| formula | case | method | remark | dopant energy at the interface relative to that in bulk Si<sub>0.75</sub>Ge<sub>0.25</sub> [eV] |
|---|---|---|---|---|
| La in place of Ge or Si at the interface of SiO2 on Si0.75Ge0.25(001) | 0.83×10¹⁴ per cm² | r2SCAN | an idealized interface; this method failed its lab check | -2.10 |